DFT results

formula  symmetry  theory  result
Hf4ZnAlC2  P-6m2  r2SCAN  number of 2p electrons per carbon atom in filled states 3.3; C 2p-band center vs. EF (occupied states) -3.42 eV
gadolinium nickel silicide (Gd2Ni3Si5)  Ibam, #72  r2SCAN  number of 5d electrons per gadolinium atom in filled states 2.5; Gd 5d-band center vs. EF (occupied states) -3.33 eV; number of 4f electrons per gadolinium atom in filled states 7.1; Gd 4f-band center vs. EF (occupied states) -5.09 eV; number of 3d electrons per nickel atom in filled states 8.9; Ni 3d-band center vs. EF (occupied states) -2.76 eV
LaAl3(BO3)4  R32, #155  r2SCAN  number of 2p electrons per boron atom in filled states 1.0; occupied B 2p band center relative to the valence band maximum -4.85 eV; number of 2p electrons per oxygen atom in filled states 5.0; occupied O 2p band center relative to the valence band maximum -3.15 eV
La-Fe-Sn compound LaFe4Sn6  I-42m, #121  r2SCAN  number of 5s electrons per tin atom in filled states 1.5; Sn 5s-band center vs. EF (occupied states) -7.49 eV; number of 5p electrons per tin atom in filled states 2.7; Sn 5p-band center vs. EF (occupied states) -3.24 eV
yttrium molybdenum oxide (Y2MoO6)  I4_1/acd, #142  r2SCAN  number of 4d electrons per yttrium atom in filled states 1.1; occupied Y 4d band center relative to the valence band maximum -2.37 eV; number of 4d electrons per molybdenum atom in filled states 3.4; occupied Mo 4d band center relative to the valence band maximum -4.87 eV; number of 2p electrons per oxygen atom in filled states 4.8; occupied O 2p band center relative to the valence band maximum -2.47 eV
barium scandium indium oxide (Ba2ScInO6)  Fm-3m, #225  r2SCAN  number of 5p electrons per indium atom in filled states 0.7; In 5p-band center vs. EF (occupied states) -2.84 eV; number of 2p electrons per oxygen atom in filled states 5.0; O 2p-band center vs. EF (occupied states) -1.52 eV
cubic Laves phase LuCo2  -  r2SCAN  number of 5d electrons per lutetium atom in filled states 2.4; Lu 5d-band center vs. EF (occupied states) -2.60 eV; number of 4f electrons per lutetium atom in filled states 14; Lu 4f-band center vs. EF (occupied states) -4.46 eV; number of 3d electrons per cobalt atom in filled states 7.8; Co 3d-band center vs. EF (occupied states) -2.31 eV
Tb-Ag-Sn compound TbAgSn  P6_3mc, #186  r2SCAN  number of 5p electrons per tin atom in filled states 3.3; Sn 5p-band center vs. EF (occupied states) -2.58 eV